r2SCAN on r2SCAN+rVV10 geometries predicts that a free-standing (001) film of 6 cation layers cut from polar orthorhombic (Pca21) HfO2 (polar axis c, with 2 NH3 taken up on each face per 26 Å² cell, faces named by its polarization as cut) (remark: not checked against measurements; the film left that phase as it relaxed, and what it became depends on the search) has an excess energy per surface area (mean of both faces, relative to the crystal and free NH3 at 0 K) of 0.529 J/m² and an energy relative to the bulk monoclinic (P21/c) phase and free NH3 at 0 K of 205.9 meV per cation. PBEsol on r2SCAN+rVV10 geometries predicts that a free-standing (101) film of 8 cation layers cut from polar orthorhombic (Pca21) ZrO2 (polar axis c, with 3 HF taken up on each face per 37 Å² cell) (remark: not checked against measurements; includes the effect of the field from its faces' net charge; it may have no barrier to the lower form; only metastable) has an excess energy per surface area (mean of both faces, relative to the crystal and free HF at 0 K) of -0.629 J/m², an energy relative to the bulk monoclinic (P21/c) phase and free HF at 0 K of -129.7 meV per cation and an energy change from the bare film (per HF taken up, negative if favorable) of -1.861 eV.